r²SCAN gives S at the Σ7(111) twist GB in fcc Cu (solute coverage of one atom per 1.16 nm²) (remark: not checked against measurements) a free-surface segregation energy from a substitutional site in bulk Cu (negative if bound) (solute at its most stable site on either fracture surface) of -2.22 eV.
r²SCAN gives interfacial Ti in the Cu(111)/N-TaN(0001) coincidence interface (N-terminated TaN, WC structure type) (one solute per 0.66 nm² of interface, lattice-matched at 4:3 surface cells with a 30° twist, mismatch strain of -0.6% and -0.6% taken up by TaN) (remark: not checked against measurements; an idealized interface, with no sites tried inside the TaN; the two sides sheared, so it depends on the coverage; the fracture surfaces are metastable) a free-surface segregation energy from a substitutional site in bulk Cu (negative if bound) (solute on the Cu fracture surface) of -0.04 eV.
r²SCAN gives Ti at the Cu(111)/Ti-terminated TiN(111) coincidence interface (one solute per 0.66 nm² of interface, lattice-matched at 4:3 surface cells with a 30° twist, mismatch strain of -2.4% and -2.4% taken up by TiN) (remark: not checked against measurements; an idealized interface, with no sites tried inside the TiN; the conductor would break within itself first) a free-surface segregation energy from a substitutional site in bulk Cu (negative if bound) (solute on the Cu fracture surface) of -0.02 eV.
r²SCAN gives Mg at the coincidence interface of Cu(111) with Ta-terminated trigonal Ta2N(0001) (one solute atom per 0.72 nm², matched at 13:9 surface cells, rotated by 13.9°, Ta2N strained by -1.2% and -1.2%) (remark: not checked against measurements; an idealized interface, with no sites tried inside the Ta2N; the conductor would break within itself first) a free-surface segregation energy from a substitutional site in bulk Cu (negative if bound) (solute on the Cu fracture surface) of -0.59 eV.
r²SCAN predicts that Ag segregant at the coincidence interface between Cu(111) and β-Si3N4(0001) (one solute per 0.50 nm² of interface, lattice-matched at 9:1 surface cells with a 0° twist, mismatch strain of -0.3% and -0.3% taken up by Si3N4) (remark: not checked against measurements; an idealized interface, with no sites tried inside the Si3N4; may not be fully relaxed; the conductor would break within itself first; the fracture surfaces are metastable; includes a transfer of charge that parted faces wouldn't have) has a free-surface segregation energy from a substitutional site in bulk Cu (negative if bound) (solute on the Si3N4 fracture surface) of -0.02 eV.